{"compound": "GaIn3O6", "space_group": "R32, #155", "system": "(10-10) biaxial strain, ε∥ = +2.25%, ε⊥ = 0", "method": "GGA-PBEsol", "me* [m0]": 0.14}
{"compound": "WTeMo2O12", "space_group": "P4, #75", "system": "ε_biax = -0.75% in the (100) plane", "method": "r²SCAN", "remark": "doubtful", "me* [m0]": 0.26}